Q: What does HSE06 ΔSCF on r2SCAN+rVV10 geometries give for a surface Hf atom (bonded to 6 O, and to N of the adsorbate; 1.8 Å below the adsorbate-free surface's top heavy atom) beside intact adsorbed SiH3(NEt2) on surface-hydroxylated m-HfO2(-111) (2.3 OH_t and 2.3 OH_br per nm²) (areal coverage of 0.76 per square nanometer) (remark: its lab check passed, but had no case like this; less sure for a transition metal in a compound)?
A: The core-level Hf 4f7/2 binding-energy shift (relative to the substrate's own line) is 0.11 eV.